DFT results

Formula & Symmetry & Case & Theory & Remark & Result \\
\hline
HF$_2$⁻-mediated Sn–O bond scission in the SnO$_2$ model cluster Sn(OH)$_3$-OSn(OH)$_3$ in water & - & 2 further explicit waters, etchant at 1 mol/L, an alternative to the lowest path found, a path on which the metal first binds the new group & ωB97M-V/C-PCM//B3LYP-D4 & this method missed its lab check; the metal has fewer neighbors than in many solids, so may react far more easily than its film; the metal may hold too few waters; ωB97M-V's barriers on metals are below measured ones; forms with a further bridge, which can be much lower, were left out & overall free-energy barrier ΔG‡ (25 °C, largest climb from the reactants or any earlier minimum) 53.0 kJ/mol \\
bare amorphous Al$_2$O$_3$ substrate & - & Cl atom (in Cl3Zr; bonded to Zr; one of 2 alike) of reacted ZrCl4 (split into Cl3Zr (on Al and O) and Cl (on Al)), coverage 0.90 per nm² & r2SCAN+rVV10 & one small patch, and a learned potential made the glass; other products may be lower & bond distance R(Cl–Zr) 2.36 angstrom; height z (z = 0 at the top heavy atom of the adsorbate-free surface) 1.7 angstrom \\
amorphous GaZnO_x (Ga/Zn = 2/1) & - & O atom (bonded to 1 Ga and 2 Zn at 1.78 to 1.95 Å), defect-free, quenched sample 7 & r2SCAN with semicore states & such values missed their lab check; a learned potential made the glass & ¹⁷O quadrupolar coupling constant C_Q 3.81 MHz \\
clean Ru(0001) surface & - & gain peak (mostly the rock of CH3 bonded to N; the highest in wavenumber of 3 such) in the infrared difference spectrum (after less before, reacting groups only, field normal to the surface, 20 cm-1 line width) of the step Hf(NMe2)4 → Hf(NMe2)3* + NMe2*, 1.0 nm² cell & r2SCAN+rVV10 & not checked against measurements; the product may have lower forms & IR intensity gain per cell, expressed as a single line of equal peak height 10 km/mol \\
ordered Mg$_{0.25}$Zn$_{0.75}$Se & P$\bar{4}$3m & Sn$_{Mg}$, an ordered alloy & r2SCAN with HSE06 band edges & the host's gap may be too narrow & double donor level (2+/+) above E$_v$ 1.32 eV; double donor level (2+/+) below E$_c$ 1.32 eV; donor level (+/0) above E$_v$ 1.74 eV; donor level (+/0) below E$_c$ 0.90 eV \\
the reaction SiH3N(CH3)2* → SiH2N(CH3)2* + H* on Ni/Si-terminated NiSi(111) precovered with 1.9 (Cp) per nm² & - & 1.54 nm² cell & r2SCAN+rVV10//rev-vdW-DF2 & the same calculation in rev-vdW-DF2 missed its lab check on clean surfaces' barriers; the saddle has no imaginary mode on a rigid slab; the saddle is mainly another motion than the bond's breaking; the clean surface's cell may differ in width; the clean surface's value is doubtful & E$_{TS}$(covered) − E$_{TS}$(clean), both relative to the gas phase 0.56 eV \\
clean Pd(111) surface & - & F atom (in F5W; bonded to W; F-W 1.87 Å) of the adsorbed product of the step WF6 → WF5* + F*, coverage 0.95 per nm² & PBEsol ΔSCF on r2SCAN+rVV10 geometries & its lab check passed, but had no case like this; the product may have lower forms; a charge-transfer final state, so the main line may lie higher & E$_B$(F 1s) (E$_F$ = 0, calibrated to one experimental line) 683.37 eV \\
ZnInGaO$_4$ & R3m & Y$_{In}$, ordered model, neutral, 1e20 defects/cm³ & PBEsol (partly with r2SCAN force constants) + T-matrix and Boltzmann transport & the same calculation in r2SCAN missed its lab check; the real, disordered material conducts heat much less well & average defect scattering rate of 2 THz phonons from the force-constant difference alone 1.2 ns⁻¹; average defect scattering rate of 3 THz phonons from the force-constant difference alone 9.7 ns⁻¹ \\
α-quartz SiO$_2$(0001) with 9.7 geminal silanols per nm² & - & reaction O-H* + InMe3 → O-InMe2* + CH4 (first ligand exchange), 1.44 nm² cell & transition-state theory on HSE06-D3(BJ)//r2SCAN+rVV10 & r2SCAN+rVV10 missed its lab check on barriers & log10 of the reaction rate per free site in s⁻¹ from the gas at 1 Torr and 100 °C 2.4; log10 of the reaction rate per free site in s⁻¹ from the gas at 1 Torr and 200 °C 1.9; log10 of the reaction rate per free site in s⁻¹ from the gas at 1 Torr and 300 °C 1.6; log10 of the reaction rate per free site in s⁻¹ from the gas at 1 Torr and 400 °C 1.4; base-10 logarithm of the rate constant (s⁻¹) at 100 °C, with the adsorbed state as the initial state 5.6; base-10 logarithm of the rate constant (s⁻¹) at 200 °C, with the adsorbed state as the initial state 7.1 \\
low-k organosilicate glass (SiCOH) with a 1:1 CH3:Si ratio (Si$_{22}$C$_{22}$O$_{33}$H$_{66}$ supercell) & - & reaction Si-O + CH3OH → Si-OCH3 + H-O of one molecule with one Si-O bond, at one 1.63 Å bond picked for a low product, with the attacked Si bonded to 4 O, and the leaving O to 2 Si at an angle of 128° to the bond & r2SCAN+rVV10 & not checked against measurements; the glass is a bond-switching model & energy of the pre-reaction complex relative to the gas-phase molecule and the bare glass -0.11 eV \\
Sn on the Ti site at the (011) twin boundary in C54 TiSi$_2$ & - & substituting on the most compressed Ti site, one solute atom per 1.13 nm², with a the shortest axis and c the longest & DFT (r2SCAN) & not checked against measurements & segregation energy relative to a substitutional site in bulk TiSi$_2$ (negative = favorable segregation) 0.40 eV \\
beta-Ga$_2$O$_3$ & - & (Ca$_{Ga}$–Cl$_{O}$) defect complex, charge +1, spin 1/2, on the O site with 3 Ga at a mean 1.91 Å and the Ga site with 6 O at a mean 2.00 Å, about C1 symmetry, nucleus: O with 3 Ga at 1.83 to 1.95 Å, 2.97 Å from the atom with the most spin & r2SCAN on HSE06 geometries & in a test radical the isotropic part was over 25% off the all-electron value & ¹⁷O hyperfine coupling (A$_{xx}$ + A$_{yy}$ + A$_{zz}$)/3 -8.22 MHz; electron–nuclear dipolar coupling constant T for ¹⁷O (A∥ = A$_{iso}$ + 2T) -8.39 MHz \\
H$_2$O* + O* → 2 OH* on Rh(111) with 11.9 O/nm² precoverage & - & 1.01 nm² cell & harmonic transition-state theory on RPBE//rev-vdW-DF2 & the layer rearranges into a higher form than its reference, and a lower one may exist & log10 of the forward rate constant in s⁻¹ at 200 °C, per site at unit coverages 3.9; log10 of the forward rate constant in s⁻¹ at 300 °C, per site at unit coverages 5.3; log10 of the forward rate constant in s⁻¹ at 400 °C, per site at unit coverages 6.3; common logarithm of the rate constant of the back reaction in s⁻¹ per site, at 300 °C and unit coverages 12.7 \\
the product complex of the gas-phase ligand exchange MoO2(acac)2 + BH3 → MoH(O)2(acac) + BH2OC(CH3)(CHC(CH3)(O)) & - & singlet; acac: acetylacetonate & PBE0-D3(BJ)//ωB97X-D3(BJ) & not checked against measurements & H(298 K) − ΣH(free reactants, 298 K) -116.2 kJ/mol \\
C DB with three Si nearest neighbours near the interface of SiO$_2$/4H-SiC, polar faces & - & 0.8 Å into the 4H-SiC from interface 2, the C face, (000-1), of 4H-SiC against SiO2, total charge +1, reaction: among the atoms of C-H + H on an anion, a step that breaks O-H and forms C-H & HISS & one path at one site in one model; the same calculation in HSE06 missed its lab check & final-state energy vs. isolated neutral dangling bond + H$_2$(g) + hole at the VBM of 4H-SiC -2.20 eV \\
alpha-GaN & - & Tc on Ga's site, charge +2, spin 1, about C3v symmetry, nucleus: Ga with 4 N at 1.93 to 2.03 Å, 3.26 Å from the atom with the most spin, mean of 3 alike & r2SCAN on HSE06 geometries & - & nuclear quadrupole coupling constant (NQCC) of gallium-69 26.2 MHz; local spin population from Voronoi analysis 0.013 electrons \\
the reaction CH3CH(CH3)OH* → CH3CH(CH3)O* + H* on Mo(110) precovered with 8.0 Cl per nm² & - & 1.12 nm² cell & harmonic transition-state theory on rev-vdW-DF2 & this method missed its lab check on clean surfaces' barriers; any barrier to entering the layer is left out; may be too fast, as any rise to the separated fragments isn't counted & log10 of the reactive sticking probability at 300 °C, assuming no blocking by the layer -5.8 \\
α-AlF$_3$(01$\bar{1}$2) at its sixfold-coordinated site & - & ligand transfer F* + AlCl(CH3)2 → Cl* + AlF(CH3)2, which hands Cl to a top Al atom (originally bonded to 6 F; already with 1 Cl in place of as many F), 1.92 nm² cell & rev-vdW-DF2//r2SCAN+rVV10 & not checked against measurements & initial-state adsorption energy E$_{ads}$ (negative values indicate binding) -1.92 eV \\
bond scission of adsorbed CCCH$_2$CH$_2$CH(O)CO that gives CCCH$_2$CH$_2$CH(C)O* and O* on iridium (100) & - & - & harmonic transition-state theory on r2SCAN+rVV10//rev-vdW-DF2 & the same calculation in rev-vdW-DF2 missed its lab check on barriers & log10 of the forward rate constant in s⁻¹ at 200 °C -0.8; log10 of the forward rate constant in s⁻¹ at 300 °C 1.5; log10 of the forward rate constant in s⁻¹ at 400 °C 3.1; common logarithm of the rate constant of the back reaction in s⁻¹ per site, at 300 °C and unit coverages 1.9 \\
a-InGaZnO (In:Ga:Zn = 4:1:1) & - & O atom (bonded to 2 In, 1 Ga and 1 Zn; 3.52 Å from the defect) at an O vacancy with one H 2.6 Å away (charge -1; as H on metal; the missing O was bonded to 3 In and 1 Zn; the metals nearest to the vacant site are Ga at 1.7 Å, In at 1.7 Å, In at 2.5 Å, In at 2.9 Å and Zn at 3.2 Å) & DFT (r2SCAN) & such values missed their lab check; a learned potential made the glass; metals trap two of the electrons, and in HSE06 such forms are almost never as stable as charge +1 & ¹⁷O quadrupolar coupling constant C_Q -2.25 MHz; η$_Q$ 0.11 \\
tetragonal (P42/nmc) Hf$_{0.25}$Zr$_{0.75}$O$_2$:Gd with Gd at a cation-site fraction of 12.5% and compensating V_O at an O-site fraction of 3.12% & - & stress-free, one quasi-random Zr21Hf7Gd4O62 cell & HSE06 on r2SCAN+rVV10 geometries & not checked against measurements; the polar phase is strongly distorted; a more distorted form of the stress-free polar phase is lower; 4f levels left out & energy of the highest filled state with respect to the polar Pca2_1 phase's, with the anions as the alignment reference -0.10 eV; conduction band edge relative to that of the polar Pca21 phase, with levels aligned at the anions 0.30 eV \\
Pca2_1 Hf$_{0.5}$Zr$_{0.5}$O$_2$ (010) slab in vacuum (6 cation layers) & - & polar axis c, Hf and Zr in alternate planes, 2×1 cell, bare, doped with 2 N for O and 1 O vacancy per 53 Å² cell, dopants in the outermost cation layer & LDA on r2SCAN+rVV10 geometries & not checked against measurements & reaction energy for N doping by NH$_3$ with H$_2$O given off 2.592 eV per N; doping-induced change in the vacuum level difference (dopant-side surface minus opposite surface) -0.60 eV \\
the reaction Al(CH3CH(CH2)CH3)3* + Ni(tmeda)Cl2* → Al(CH3CH(CH2)CH3)3Cl* + Ni(tmeda)Cl* on Al-terminated Ni2Al3(10-11) & - & tmeda: tetramethylethylenediamine & RPBE//rev-vdW-DF2 & the barrier may be far too high, as the path may not begin at the reactant's lowest pose; only an estimate, as no saddle converged & reaction barrier referenced to the separately adsorbed reactants 0.45 eV \\
one additional N atom incorporated in an amorphous Ir$_{45}$Ta$_{55}$ matrix & - & in one cell, at the highest saddle of the easiest endless path, with nearby atoms Ta 1.93, Ir 1.97, Ta 2.16, Ta 2.22 Å away & DFT (r2SCAN) & a learned potential made the glass & imaginary wavenumber of N with the host held fixed, lowest of its three modes 229 cm⁻¹; frequency of the second-lowest of the three nitrogen vibrational modes with the host held fixed 379 cm⁻¹; vibrational frequency ν$_{max}$ of N (highest of 3 modes, fixed host) 838 cm⁻¹ \\